{"formula": "ZnO", "case": "Cu_Zn-Vac_O, charge +2, spin 1/2, about Cs symmetry, nucleus: Zn with 4 O at 1.95 to 2.01 Å, 3.15 Å from the atom with the most spin, mean of 2 alike", "xc": "DD-PBE0 on HSE06 geometries", "⁶⁷Zn quadrupolar coupling constant CQ [MHz]": 8.54, "net unpaired spin inside the atomic Voronoi polyhedron [electrons]": 0.004}